| Formula | System | Functional | Remark | Core-level C 1s binding-energy shift (relative to C bonded to 2 H, N and C in gaseous BuNH2) [eV] | Initial-state part of the C 1s shift (relative to C bonded to 2 H, N and C in gaseous BuNH2) [eV] | Final-state (screening) part of the C 1s shift (relative to C bonded to 2 H, N and C in gaseous BuNH2) [eV] |
|---|---|---|---|---|---|---|
| α-cristobalite SiO2(101) with 4.9 Q³ silanols/nm² | C atom (in a molecule with no bond to the surface; bonded to 2 H, N and C) of intact adsorbed BuNH2, θ = 0.61 nm⁻² | r2SCAN ΔSCF on r2SCAN+rVV10 geometries | not checked against measurements | 0.05 | 0.81 | -0.76 |